Calculated properties

crystal, symmetry, case, functional, remark, result
bare (0001)-oriented Ru, -, "band of the torsion of CH3 bonded to N (the lower in wavenumber of 2 such; 2 modes per cell) at the reacting site after the step Ta(NMe2)5 → Ta(NMe2)4* + NMe2*, 1.0 nm² supercell", r2SCAN+rVV10, such values missed their lab check in r2SCAN+rVV10; the product may have lower forms, lowest harmonic frequency in the band 324 cm-1; maximum harmonic wavenumber among the band's modes 329 cm-1
AlHI(ads) → AlI(ads) + H(ads) on Al/Cu-terminated θ-CuAl2(101), -, -, harmonic transition-state theory on RPBE//rev-vdW-DF2, the saddle has no imaginary mode on a rigid slab, "log10 of the rate constant of the forward reaction in s⁻¹ at 200 °C 10.0; log10 of the rate constant of the forward reaction in s⁻¹ at 300 °C 10.4; log10 of the rate constant of the forward reaction in s⁻¹ at 400 °C 10.7; log10 of the site-normalized backward rate constant in s⁻¹ at unit coverages, 300 °C 7.9"
amorphous Ga-Zn oxide (Ga:Zn = 2:1), -, "O atom (bonded to 1 Ga and 3 Zn; 3.26 Å from the defect) at interstitial H (charge -1; as a hydroxyl; nearest metals Ga at 2.4 Å, Zn at 2.5 Å, Ga at 2.7 Å, Zn at 2.8 Å and Ga at 2.9 Å)", r²SCAN, "not checked against measurements; a learned potential made the glass; metals trap two of the electrons; includes a lasting rearrangement of the glass; without the cell's charged background, about 0.2 eV higher per unit of positive charge; with the core hole its sign may differ", "O 1s binding energy shift in the initial-state approximation, relative to the O mean in the pristine film 0.20 eV; initial-state ΔBE(O 1s) vs. the same atom without the defect 0.13 eV"
an O vacancy near the interface of HfO2/SiO2 on Si0.75Ge0.25(001) strained to Si, -, "1.2 Å into the amorphous SiO2 from interface 1, the upper (001) face of Si0.75Ge0.25 against SiO2, total charge 0, reaction: Si-Si + H2O → Si-OH + H-Si", RPBE + transition-state theory with a kT/h prefactor, one path at one site in one model; may include a change elsewhere in the stack; not checked against measurements, "log10(k_forward [s⁻¹]), ZPE included, at 125 °C 0.3; log10(k_forward [s⁻¹]), ZPE included, at 400 °C 5.7; log10 kr (s⁻¹, ZPE-corrected, T = 125 °C) -16.1; log10 kr (s⁻¹, ZPE-corrected, T = 400 °C) -4.0"
(10-10)-oriented LaCl3 surface, -, "reaction La(CF3COO)2* + Cl* + CF3COOH(g) → La(CF3COO)3* + HCl(g) at a top La atom (originally bonded to 8 Cl), surface unit cell of 1.96 nm²", r2SCAN+rVV10, not checked against measurements, reaction energy of the ligand's uptake -0.18 eV
"In-Ga-Zn oxide (amorphous, 10:1:1 metal atomic ratio)", -, "In atom (bonded to 7 O at 2.10 to 2.56 Å), quenched structure 6, no defects", HSE06 on r2SCAN geometries, "such values missed their lab check, which had only other elements; a learned potential made the glass", QCC C_Q for In-115 -210 MHz
the reaction Co(Me-amd)2* → Co(CH3NC(CH3)NCH2)(Me-amd)* + H* on Co/Si-terminated CoSi(100) precovered with 20.5 Co per nm², -, "1.56 nm² cell, Me-amd: N,N'-dimethylacetamidinate", harmonic transition-state theory on rev-vdW-DF2, "this method missed its lab check on clean surfaces' barriers; may be too fast, as any rise to the separated fragments isn't counted", log10 of the rate constant of the forward reaction in s⁻¹ at 200 °C 5.4; log10 of the rate constant of the forward reaction in s⁻¹ at 300 °C 6.6; log10 of the rate constant of the forward reaction in s⁻¹ at 400 °C 7.5; log10 of the reactive sticking coefficient at 300 °C 0.0
a-Si3N4 with 4.3 NH2/nm² and 4.3 NH/nm², -, "etch step (*N)2SiF2 + HF(g) → (*N)SiF3 + *NH (HF breaking the Si-N back bond, with a neighbouring group of the surface as the proton's relay; once the site has reacted with 1 HF), fourfold-coordinated Si, initially 1.59/1.60 Å from its F neighbors and 1.72/1.73 Å from its N neighbors, 1.73 Å bond dissociates, 1.16 nm² simulation cell", HSE06-D3(BJ)//r2SCAN+rVV10, "not checked against measurements; one patch of a glass that a learned potential made; one site of one small amorphous model; the surface is metastable, as it has a lower form", "adsorption energy E_ads before reaction (negative = exothermic) -0.76 eV; reaction energy E_rxn of product formation at the best site located, referenced to infinitely separated reactants -1.39 eV"
a free-standing (010) film of 6 cation layers cut from monoclinic (P21/c) Hf0.5Zr0.5O2, -, "Hf and Zr in alternate planes, with 2 × (O replaced by 2 F) on each face per 27 Å² cell", r2SCAN on r2SCAN+rVV10 geometries, not checked against measurements, abs(E_vac(top face) − E_vac(bottom face)) 0.83 eV
monoclinic HfO2 (-111) surface after fluorination (18.3 × 10¹⁴ F atoms/cm²), -, "C atom (bonded to 3 H and C) of intact adsorbed BuSH, adsorbed at an areal density of 0.76/nm²", PBEsol ΔSCF on r2SCAN+rVV10 geometries, "its lab check passed, but had no case like this; the surface is metastable, as it has a lower form; a bond of the surface opens", "EB(C 1s) (adsorbate-free surface E_vac = 0, calibrated to one experimental line) 290.31 eV"
initially pristine α-MoO3(010) with HCl adsorbed at 1.5 nm⁻², -, surface unit cell of 1.29 nm², RPBE//r2SCAN+rVV10, the slab may be too thin, "change in the vacuum level from the unmodified surface, with potentials aligned deep in the slab 0.00 eV"
HfSiO4, I41/amd, Ni on Hf's site, r2SCAN with HSE06 band edges, this method missed its lab check on levels, ZPL position for electron capture by a center of charge -1 5.25 eV; relaxation energy for electron capture in charge state -1 0.95 eV; mean phonon energy ħω for electron capture at q = -1 68 meV; Huang–Rhys factor (lower bound) for electron capture in the -1 charge state 13.9; classical barrier for nonradiative electron capture in the -1 charge state 4.86 eV; full width at half maximum of the emission band at 300 K for electron capture at charge -1 0.64 eV
Ta(110) at zero adsorbate coverage, -, surface unit cell of 0.92 nm², r2SCAN+rVV10, -, Φ 4.94 eV
the aqueous equilibrium [RuO(OH)4] + C2H4O2 ⇌ [RuO2(C2H3O2)(OH)(H2O)] + H2O, -, "ligand, in any protonation state: acetate", r2SCAN-D4/SMD//B3LYP-D4 with no outer waters, "not checked against measurements, and ωB97M-V/SMD's mean absolute error on binding constants is 9.3 log units", log K at 25 °C -3.0
zinc-blende AlSb, -, "Si_Al, relaxed off-site Si, interstitial–vacancy-like configuration, defect charge -1", r²SCAN, -, interatomic distance from Si to each of its 3 nearest Sb among the neighbours of Si and of its original site 2.64 Å; spring constant for stretching between silicon and each of the 3 closest antimony atoms adjacent to it or to its initial position 5.2 eV/Å²; distance r(Si–Al) to the nearest Al (counting atoms neighbouring Si or its initial position) 3.12 Å; Si–Al stretching force constant for the nearest Al among the neighbors of Si and of its initial site 0.3 eV/Å²; d(Si–Al) for the 2nd–3rd closest Al neighboring Si or its starting site 3.14 Å; Si–Al bond-stretching force constant k (2nd–3rd closest Al among the neighbours of Si and of its original site) 0.3 eV/Å²
gas-phase oxidative addition CuCp + SiH4 → CuH(SiH3)Cp, -, -, transition-state theory with Eckart tunneling on r2SCAN-D4//ωB97X-D3(BJ), "the same calculation in ωB97M-V missed its lab check on rates; part of the path wasn't followed, so the barrier may be higher; needs a change of spin, so may be far slower; may be far slower at low pressure; a path in another spin may be far faster", triplet-channel log₁₀[k∞(100 °C)/(cm³ molecule⁻¹ s⁻¹)] -27.2; triplet-channel log₁₀[k∞(200 °C)/(cm³ molecule⁻¹ s⁻¹)] -23.8; triplet-channel log₁₀[k∞(300 °C)/(cm³ molecule⁻¹ s⁻¹)] -21.6; triplet-channel log₁₀[k∞(400 °C)/(cm³ molecule⁻¹ s⁻¹)] -19.9
m-ZrO2, -, "(C_O + Y_Zr) complex, charge +2, spin 1/2, on the O site with 3 Zr at a mean 2.09 Å, about C1 symmetry, nucleus: O with 1 C at 1.37 Å, 1 Zr at 2.15 Å and 1 Y at 2.30 Å, 1.37 Å from the atom with the most spin", HSE06, -, oxygen-17 hyperfine interaction tensor eigenvalue closest to zero 6.89 MHz; ¹⁷O HFC principal value Aii (second largest in magnitude) 8.54 MHz; ¹⁷O principal hyperfine coupling constant (largest in magnitude) -55.4 MHz; core-polarization contribution to the ¹⁷O isotropic hyperfine coupling constant 16.4 MHz
an N vacancy near the interface of Al2O3 on GaN(0001), -, "0.9 Å into the GaN from interface 2, the N face, (000-1), of GaN against Al2O3", TASK, one site in one model; a metastable level in HSE06; includes a wider rearrangement of the stack; the defect moves or rebonds away from this site; an unsure charge correction; the same calculation in HSE06 missed its lab check, thermodynamic charge transition level ε(+3/+2) referenced to the GaN valence band maximum 1.98 eV
β-Ga2O3, C2/m, "Zr on Ga's site next to interstitial O, charge 0, spin 1/2, on the Ga site with 6 O at a mean 2.00 Å, about C1 symmetry, nucleus: Ga with 4 O at 1.83 to 1.89 Å, 2.38 Å from the atom with the most spin", DD-PBE0 on HSE06 geometries, this charge is never the stable one; the isotropic part lacks core polarization, A_iso(⁶⁹Ga) -42.7 MHz; ⁶⁹Ga anisotropic hyperfine parameter b (A∥ = a + 2b) -1.21 MHz
rock-salt MgO with 4 B for Mg and 2 Mg vacancies per 16 formula units, -, "most stable configuration found, fully relaxed, monoclinic Cm, pseudocubic a ≤ b ≤ c", PBEsol, not checked against measurements; the rock-salt cell is partly reconstructed; includes local shifts around the defects, average a-axis polar displacement of magnesium atoms 0.084 Å; polar displacement parallel to b averaged over magnesium sites 0.127 Å; site-averaged Mg polar displacement δc 0.217 Å; point-charge polarization with formal ionic charges 64.6 μC/cm²
TiSi, "Pnma, #62", "decohesion between adjacent (010) planes, isotypic with FeB, axes ordered b < c < a, fracture between layers 1.82 Å apart, Ti and Si exposed on both fracture faces", r²SCAN, not checked against measurements, work of cleavage into two relaxed (1×1) surfaces 4.03 J/m2; unrelaxed work of separation (both surfaces combined) 4.45 J/m2; σ_max of the rigid traction–separation curve 33.7 GPa; opening displacement at peak traction 0.6 Å; rigid W_sep per broken bond 0.90 eV
"cerium-doped HfO2, monoclinic P21/c polymorph, 12.5% cation-site doping", -, "epitaxially strained to the (001) plane of the polar phase at -2% biaxial strain, in its own lowest-energy orientation, single Hf28Ce4O64 SQS", r2SCAN+rVV10, the monoclinic phase is strongly distorted, volumetric mass density 9.888 g/cm³; ω_eff of the polar phonons 324 cm-1
bare (111)-oriented Rh, -, "band of the Ni-C stretch of C bonded to Ni and O (one mode per cell) at the reacting site after the step Ni(CO)4 → Ni(CO)3* + CO*, 1.0 nm² supercell", PBEsol, the product may have lower forms, average length of the bonds undergoing the stretching vibration 1.764 Å
the gas-phase ligand exchange Ti(CH3CH(CH3)O)4 + SiH2Cl2 → Ti(CH3CH(CH3)O)3Cl + SiH2ClOCH(CH3)2, -, -, transition-state theory with Eckart tunneling on PBE0-D3(BJ)//ωB97X-D3(BJ), "not checked against measurements; overstated, as the saddle lies below the reactants", log10 of the bimolecular rate constant in cm³/(molecule·s) at 100 °C (high-pressure limit) -17.3; log10 of the bimolecular rate constant in cm³/(molecule·s) at 200 °C (high-pressure limit) -17.1; log10 of the bimolecular rate constant in cm³/(molecule·s) at 300 °C (high-pressure limit) -16.9; log10 of the bimolecular rate constant in cm³/(molecule·s) at 400 °C (high-pressure limit) -16.8
atomic P adlayer on Al/Ru-terminated RuAl(110), -, 1.01 nm² surface supercell, rev-vdW-DF2, "not checked against measurements; at best metastable in rev-vdW-DF2; a forced packing, past saturation", mean energy of formation per adsorbate from PH3(g) and H2(g) at 17.8 per nm² -0.69 eV
Co, "P63/mmc, #194", "S_i diffusion, ferromagnetic, at the highest saddle point for in-plane diffusion in (001), S coordinated by 6 Co, host Co atoms relaxed off their lattice sites", RPBE, "rough, from a coarse k-mesh", relaxation volume 18.4 Å³
an extra Co atom in amorphous silicon oxycarbide with 9% C and no H, -, mean over cells' lowest sites, PBEsol on r2SCAN geometries, not checked against measurements; the glass is a bond-switching model, transition level ε(2+/+) measured from the VBM 0.94 eV
step Co(MeNC(Me)NMe)* → Co* + MeNC(Me)NMe* on the (110) facet of CoSi2 with mixed Co–Si termination, -, "Me-amd: N,N'-dimethylacetamidinate", rev-vdW-DF2, -, "TS Co···N distance (bond cleavage) 2.36 Å; imaginary frequency of the transition state (magnitude, rigid slab) 80 cm-1; net adsorbate charge at the transition state from Bader analysis -0.88 e; ZPE correction to Ea,fwd -0.03 eV"
metathesis reaction MoO(CH3)Cl3 + Al(CH3)3 → MoO(CH3)2Cl2 + Al(CH3)2Cl in the gas phase, -, -, PBE0-D3(BJ)//ωB97X-D3(BJ), not checked against measurements, ΔH‡(298 K) relative to separated reactants on the singlet surface -27.3 kJ/mol
the aqueous equilibrium [Cr(H2PO4)(H2O)5]²⁺ + H2PO4⁻ ⇌ [Cr(H2PO4)2(H2O)4]⁺ + H2O, -, "ligand, in any protonation state: phosphate", r2SCAN-D4/SMD//B3LYP-D4 with no outer waters, the same calculation in ωB97M-V/SMD missed its lab check; the method's mean absolute error on like measurements is 10.1 log units, base-10 logarithm of the binding constant K at 25 °C 12.9
"Si(111), with one OH on each top Si atom", -, "etch step (*Si)3Si(OH) + H2O(g) + H2O(g) → (*Si)2Si(OH)2 + *SiH + H2O(g) (H2O breaking the Si-Si back bond, with a second H2O as the proton's relay), 1.15 nm² cell", r2SCAN+rVV10, the saddle covers only a later part of the step, "Si-O distance at the transition state (a bond that the reaction forms) 1.73 Å; O-H distance at the transition state (a bond that the reaction forms) 1.00 Å; Si-H distance at the transition state (a bond that the reaction forms) 1.88 Å; O···H distance in the TS, shorter of the two bonds that break 1.35 Å; transition-state O-H bond length, longer of the two bonds broken 3.62 Å; scissile Si–Si bond length in the transition-state geometry 2.79 Å"
polar orthorhombic (Pca21) HfO2 with Tm on 6.25% of the cation sites and compensating vacancies on 1.56% of the O sites, -, "stress-free, one quasi-random Hf30Tm2O63 cell, single domain, axis 1 the long one and 3 along the polarization as counted from fluorite", HSE06, not checked against measurements, elastic modulus C11 362 GPa; elastic modulus C22 404 GPa; elastic modulus C33 403 GPa; elastic modulus C23 130 GPa; elastic modulus C13 107 GPa; elastic modulus C12 141 GPa